Computed values

| Compound | System | Theory | Remark | Initial-state (IS) core-level shift ΔEIS of Ga 2p, with the mean binding energy inside the defect-free amorphous In3GaZn2O8 taken as zero [eV] | Core-hole screening part of the gallium 2p XPS peak shift from the mean position inside the defect-free amorphous In3GaZn2O8 layer [eV] |
|---|---|---|---|---|---|
| a-Al2O3 on a-In3GaZn2O8 | Ga atom (bonded to 4 O at 1.81 to 1.87 Å; 3.4 Å from the defect's centre; 0.2 Å into the amorphous In3GaZn2O8 from the interface) at an O vacancy with added NH (charge +3; spin moment 1 μB; 1.0 Å into the amorphous In3GaZn2O8 from the interface) in a stack | PBEsol ΔSCF on HSE06 geometries | atoms' shifts narrowly missed their lab check; one small model of the interface; includes a wider rearrangement of the stack; atoms move off their sites | 0.39 | 0.17 |